- anatase titania (space group I4_1/amd), point defect B_i: r²SCAN nearest-neighbour B–O distance, charge state +3 1.37 Å
- yttrium aluminum garnet (Y3Al5O12), point defect B_Y: DD-RSH-CAM nearest-neighbour B–O distance, charge state +4 1.39 Å, boron displacement from the lattice site in the +4 charge state 1.24 Å, nearest-neighbour B–O distance, charge state +3 1.48 Å, boron displacement from the lattice site in the +3 charge state 1.02 Å, nearest-neighbour B–O distance, charge state +1 1.37 Å, boron displacement from the lattice site in the +1 charge state 1.59 Å
- low quartz (silicon dioxide), point defect B_Si: HSE06 nearest-neighbour B–O distance, charge state +3 1.25 Å, boron displacement from the lattice site in the +3 charge state 1.19 Å, nearest-neighbour B–O distance, charge state 0 1.41 Å, boron displacement from the lattice site in the 0 charge state 0.16 Å, nearest-neighbour B–O distance, charge state -1 1.46 Å, boron displacement from the lattice site in the -1 charge state 0.04 Å
- triclinic hafnium zirconate (HfZrO4) (space group P-1), point defect B_i, ordered alloy: r²SCAN nearest-neighbour B–O distance, charge state 0 1.45 Å, nearest-neighbour B–O distance, charge state -1 1.50 Å
- rutile germanium oxide, point defect B_O: HSE06 nearest-neighbour B–O distance, charge state +5 1.46 Å, boron displacement from the lattice site in the +5 charge state 1.74 Å, nearest-neighbour B–O distance, charge state +3 1.45 Å, boron displacement from the lattice site in the +3 charge state 1.94 Å, nearest-neighbour B–O distance, charge state +2 1.45 Å, boron displacement from the lattice site in the +2 charge state 1.94 Å
- wurtzite BeO (space group P63mc), interstitial B: DD-RSH-CAM (remark: the guest may have taken a host atom's site) nearest-neighbour B–O distance, charge state +3 1.45 Å
- normal spinel magnesium aluminum oxide, point defect B_Al: HSE06 (remark: this charge state isn't settled) nearest-neighbour B–O distance, charge state +3 1.47 Å, boron displacement from the lattice site in the +3 charge state 0.64 Å, nearest-neighbour B–O distance, charge state +2 1.46 Å, boron displacement from the lattice site in the +2 charge state 0.61 Å, nearest-neighbour B–O distance, charge state +1 1.40 Å, boron displacement from the lattice site in the +1 charge state 0.92 Å
- β-gallia, point defect B_O, 4i site, CN = 3 (Ga), mean d = 1.91 Å: r²SCAN (remark: this charge state isn't settled) nearest-neighbour B–O distance, charge state +1 1.55 Å, boron displacement from the lattice site in the +1 charge state 1.68 Å, nearest-neighbour B–O distance, charge state 0 1.55 Å, boron displacement from the lattice site in the 0 charge state 0.69 Å, nearest-neighbour B–Ga distance, charge state -2 1.95 Å, boron displacement from the lattice site in the -2 charge state 0.40 Å
- rhombohedral IGZO (ZnInGaO4) (space group R3m), point defect B_In: HSE06 nearest-neighbour B–O distance, charge state +2 1.49 Å, boron displacement from the lattice site in the +2 charge state 0.73 Å, nearest-neighbour B–O distance, charge state 0 1.42 Å, boron displacement from the lattice site in the 0 charge state 1.01 Å
- α-Al2O3 (space group R-3c), B on O's site: HSE06 nearest-neighbour B–O distance, charge state +5 1.46 Å, boron displacement from the lattice site in the +5 charge state 2.37 Å, nearest-neighbour B–O distance, charge state +3 1.41 Å, boron displacement from the lattice site in the +3 charge state 1.40 Å, nearest-neighbour B–O distance, charge state +2 1.50 Å, boron displacement from the lattice site in the +2 charge state 1.23 Å
- orthorhombic zirconium oxide (ZrO2) (space group Pca2_1), point defect B_O, lattice site of multiplicity 4 and Wyckoff letter a, bonded to 4 Zr and 3 O, bond lengths averaging 2.35 Å: HSE06 (remark: this charge state isn't settled) nearest-neighbour B–O distance, charge state +3 1.46 Å, boron displacement from the lattice site in the +3 charge state 1.51 Å, nearest-neighbour B–O distance, charge state +1 1.50 Å, boron displacement from the lattice site in the +1 charge state 1.10 Å, nearest-neighbour B–Zr distance, charge state -3 2.12 Å, boron displacement from the lattice site in the -3 charge state 0.11 Å
- HfO2 (space group Pca21), B on O's site, on the 4a site with 3 Hf + 1 O neighbours at a mean 2.21 Å: r²SCAN nearest-neighbour B–O distance, charge state +5 1.45 Å, boron displacement from the lattice site in the +5 charge state 1.66 Å, nearest-neighbour B–O distance, charge state +1 1.52 Å, boron displacement from the lattice site in the +1 charge state 1.20 Å, nearest-neighbour B–O distance, charge state 0 1.53 Å, boron displacement from the lattice site in the 0 charge state 0.93 Å